DFT results

## Co8NbTa2W in P3m1, Nb(Ta)^0 defect (next to 12 Co, 3 Ta and 1 W), relative to the pure elements, supercell of 36 atoms
HSE06 hybrid DFT results
remark: doubtful: it includes the strain energy of another functional's geometry
E_f: -0.11 eV

## BiIrO4, (001)-oriented film, ≈7-Å-thick layer, indices in the ordered crystal's lattice basis
DFT (PBEsol) results
D(E) averaged from about 0.2 eV below to about 0.2 eV above EF: 0.626 states/eV per atom